DFT results

formula, space group, method, result
ordered InP0.5As0.5, "Ima2, No. 46", DFT (r2SCAN), hole effective mass (harmonic mean over directions) 0.098 m₀; total energy with respect to the R3m-ordered phase -0.628 meV per atom
TiSi5C6, "R3, No. 146", rev-vdW-DF2, hole effective mass (harmonic mean over directions) 1.573 m₀